First-principles data

Li occupying an interstitial site at an APB on the (110) plane of GaP (gallium(III) phosphide) in F-43m (after in-plane rigid-body translation from the ideal configuration, in the +1 charge state) was studied in PBEsol on rescaled r2SCAN geometries (VASP) (remark: not checked against measurements), where its segregation energy (on the lowest site in the fault, negative if bound) equals 0.138 eV and its segregation energy (on the lowest site near the fault, negative if bound) equals -0.011 eV.

O⁺ elimination from SO3⁺ in vacuum to yield SO2 was studied in ωB97M-V//ωB97X-D3(BJ) (remark: not checked against measurements), where its dissociation energy at 0 K equals 4.34 eV.

gas-phase negative ion formation via e⁻ + SiH2I2 → SiH2I + I⁻ was studied in B2GP-PLYP-D3(BJ)//ωB97X-D3(BJ) (remark: not checked against measurements), where its thermochemical threshold energy at 0 K equals 0.13 eV.

polar orthorhombic (Pca21) ZrO2 with Lu on 6.25% of the cation sites and compensating vacancies on 1.56% of the O sites ((001) film at -2% biaxial strain, one quasi-random Zr30Lu2O63 cell) was studied in r2SCAN+rVV10, where its volume per cation site equals 33.24 Å³, its mean polar displacement of the anions from their fluorite sites equals 0.285 Å and its mean in-plane stress (positive if tensile) equals -9.5 GPa.